Simulation summary

r2SCAN with semicore states run on reduced-density amorphous InGaZnO4 (ρ = 5.24 g cm⁻³), In atom (bonded to 4 O at 2.03 to 2.13 Å), quenched, defect-free, sample ID 2 (remark: such values missed their lab check, which had only other elements; a learned potential made the glass) finished: ¹¹⁵In quadrupolar coupling constant C_Q = 236 MHz
HSE06 on r2SCAN geometries run on amorphous oxide with a metal composition of In:Ga:Zn = 5:1:6, In atom (bonded to 5 O at 2.03 to 2.20 Å), quenched, defect-free, sample ID 3 (remark: such values missed their lab check, which had only other elements; a learned potential made the glass; the sign means little, as η is near 1) finished: ¹¹⁵In quadrupolar coupling constant C_Q = 198 MHz
LAK on r2SCAN geometries run on amorphous oxide with a metal composition of In:Ga:Zn = 3:1:1, In atom (bonded to 6 O; 2.49 Å from the defect) at interstitial H (charge -1; as a hydroxyl; nearest metals In at 2.5 Å, Zn at 2.7 Å, In at 2.7 Å, In at 2.8 Å and In at 3.1 Å) (remark: such values missed their lab check, which had only other elements; a learned potential made the glass; it may ionize in a larger cell; metals trap two of the electrons, and in HSE06 such forms are almost never as stable as charge +1; includes a lasting rearrangement of the glass) finished: ¹¹⁵In quadrupolar coupling constant C_Q = -138 MHz
DFT-r2SCAN run on amorphous oxide with a metal composition of In:Ga:Zn = 3:1:2, In atom (bonded to 6 O at 2.13 to 2.35 Å), quenched, defect-free, sample ID 2 (remark: such values missed their lab check, which had only other elements; a learned potential made the glass) finished: ¹¹⁵In quadrupolar coupling constant C_Q = -143 MHz, ηQ = 0.41
HSE06 on r2SCAN geometries run on amorphous In-Ga-Zn oxide (In:Ga:Zn = 2:1:1), In atom (bonded to 6 O; 3.91 Å from the defect) at an O vacancy (charge 0; the missing O was bonded to 1 In, 1 Ga and 1 Zn; nearest metals Ga at 1.4 Å, In at 1.8 Å, Zn at 2.0 Å, In at 3.6 Å and In at 3.8 Å) (remark: such values missed their lab check, which had only other elements; a learned potential made the glass) finished: ¹¹⁵In quadrupolar coupling constant C_Q = -113 MHz
HSE06 on r2SCAN geometries run on amorphous oxide with a metal composition of In:Ga:Zn = 2:2:1, In atom (bonded to 5 O at 2.00 to 2.22 Å), quenched, defect-free, sample ID 1 (remark: such values missed their lab check, which had only other elements; a learned potential made the glass) finished: ¹¹⁵In quadrupolar coupling constant C_Q = 235 MHz
HSE06 on r2SCAN geometries run on amorphous oxide with a metal composition of In:Ga:Zn = 4:2:3, In atom (bonded to 5 O; 3.13 Å from the defect) at an O vacancy holding one H (charge -1; as H on metal; the missing O was bonded to 2 In and 1 Ga; nearest metals In at 1.9 Å, In at 2.1 Å, Ga at 2.9 Å, In at 3.1 Å and Ga at 3.2 Å) (remark: such values missed their lab check, which had only other elements; a learned potential made the glass; it may ionize in a larger cell; metals trap two of the electrons, and in HSE06 such forms are almost never as stable as charge +1; includes a lasting rearrangement of the glass) finished: ¹¹⁵In quadrupolar coupling constant C_Q = 201 MHz
r2SCAN with semicore states run on amorphous form of In2O3, In atom (bonded to 6 O at 2.11 to 2.59 Å), quenched, defect-free, sample ID 4 (remark: such values missed their lab check, which had only other elements; a learned potential made the glass) finished: ¹¹⁵In quadrupolar coupling constant C_Q = 237 MHz
LAK on r2SCAN geometries run on amorphous In-Ga-Zn oxide (In:Ga:Zn = 4:1:1), In atom (with a share of the trapped electrons; neighbours O at 2.12, 2.14, 2.23 and 2.33 Å; nearest metal Zn at 2.57 Å; 2.33 Å from the defect) at interstitial H (charge -1; as a hydroxyl; nearest metals In at 2.3 Å, Zn at 2.4 Å, In at 2.6 Å, In at 2.7 Å and In at 3.4 Å) (remark: such values missed their lab check, which had only other elements; a learned potential made the glass; it may ionize in a larger cell; metals trap two of the electrons, and in HSE06 such forms are almost never as stable as charge +1; includes a lasting rearrangement of the glass) finished: ¹¹⁵In quadrupolar coupling constant C_Q = -220 MHz, ηQ = 0.76
DFT-r2SCAN run on amorphous In-Zn-O with In:Zn = 1:3, In atom (with a share of the trapped electrons; neighbours O at 2.11, 2.24, 2.26 and 2.44 Å; nearest metal Zn at 2.74 Å; 1.89 Å from the defect) at an O vacancy (charge 0; the missing O was bonded to 1 In and 3 Zn; nearest metals Zn at 1.7 Å, In at 1.9 Å, Zn at 2.1 Å, Zn at 2.4 Å and Zn at 3.2 Å) (remark: such values missed their lab check, which had only other elements; a learned potential made the glass; it may ionize in a larger cell) finished: ¹¹⁵In quadrupolar coupling constant C_Q = -225 MHz, ηQ = 0.21
LAK on r2SCAN geometries run on amorphous oxide with a metal composition of In:Ga:Zn = 10:1:1, In atom (bonded to 5 O at 2.10 to 2.19 Å), quenched, defect-free, sample ID 1 (remark: such values missed their lab check, which had only other elements; a learned potential made the glass) finished: ¹¹⁵In quadrupolar coupling constant C_Q = 192 MHz
LAK on r2SCAN geometries run on amorphous oxide with a metal composition of In:Ga:Zn = 1:1:4, In atom (bonded to 5 O; to 6 O without the defect; 2.60 Å from the defect) at an O vacancy holding two H (charge +2; as one H on metal and a hydroxyl; the missing O was bonded to 1 In and 3 Zn; nearest metals Zn at 1.9 Å, Zn at 2.0 Å, Zn at 2.4 Å, In at 2.6 Å and Ga at 3.1 Å) (remark: such values missed their lab check, which had only other elements; a learned potential made the glass) finished: ¹¹⁵In quadrupolar coupling constant C_Q = 90 MHz